Ag$_{4}$SiO$_{4}$ (111) surface [P4$_{2}$/n] / r2SCAN meta-GGA / surface energy per unit area: 0.59 J/m^2
PrGaO$_{3}$ (10-14) surface [R-3c] / r2SCAN meta-GGA / surface energy per unit area: 1.25 J/m^2
Hf$_{3}$InO (021) surface [Cmcm] / r2SCAN meta-GGA / surface energy per unit area: 1.54 J/m^2
defect chalcopyrite ZnAl$_{2}$Se$_{4}$ (100) surface / r²SCAN+rVV10 / surface energy per unit area: 0.71 J/m^2
SrLaMnSbO$_{6}$ (11-2) surface [Pc] / r2SCAN meta-GGA (remark: may be polar) / surface energy per unit area: 1.02 J/m^2
Ag3O [P-31m], (2-1-11) surface / r2SCAN meta-GGA / surface energy per unit area: 0.87 J/m^2
Hf$_{4}$CN$_{3}$ (01-15) surface [R-3m] / r2SCAN meta-GGA / surface energy per unit area: 1.99 J/m^2
YCu2Sb2 [P4/nmm], (113) surface / r²SCAN+rVV10 / surface energy per unit area: 0.54 J/m^2
Sc10Tl4O3 [I4/mmm], (001) surface / r2SCAN meta-GGA / surface energy per unit area: 0.77 J/m^2
ScRhSi$_{2}$ (110) surface [Pnma] / r2SCAN meta-GGA / surface energy per unit area: 1.82 J/m^2
ScAlO$_{3}$ perovskite (121) surface / r2SCAN meta-GGA / surface energy per unit area: 1.67 J/m^2
Pd$_{9}$ZnSb$_{2}$ (113) surface [P4/mmm] / r2SCAN meta-GGA / surface energy per unit area: 1.21 J/m^2
Ag$_{2}$MgSiS$_{4}$ (101) surface [Pc] / r²SCAN+rVV10 / surface energy per unit area: 0.60 J/m^2
AgCd$_{2}$InSe$_{4}$ (20-1) surface [Cm] / r²SCAN+rVV10 / surface energy per unit area: 0.47 J/m^2
LaZnGe$_{2}$ (011) surface [P2$_{1}$/m] / r2SCAN meta-GGA / surface energy per unit area: 0.81 J/m^2
Sr3NiIrO6 [R-3c], (01-12) surface / r2SCAN meta-GGA / surface energy per unit area: 1.01 J/m^2